First-principles data

According to rev-vdW-DF2, the decomposition of surface-bound CH3OH to surface-bound CH2OH and H on Ru(0001) with 5.9 coadsorbed CO per nm² (1.02 nm² cell) has a C-H separation at the saddle point for the dissociating bond of 1.47 Å, a rigid-slab imaginary frequency at the first-order saddle point, given as a positive number of 808 1/cm, a q_Bader(ads) at the TS of 0.01 e and a ΔZPE‡ (forward) of -0.14 eV.
At the HSE06 on r2SCAN geometries level, an O atom (bonded to 1 In, 1 Ga and 2 Zn at 1.96 to 2.13 Å) in amorphous oxide with a metal composition of In:Ga:Zn = 1:3:6 (defect-free, quenched sample 5) (remark: such values missed their lab check; a learned potential made the glass) shows a C_Q(¹⁷O) of 2.29 MHz.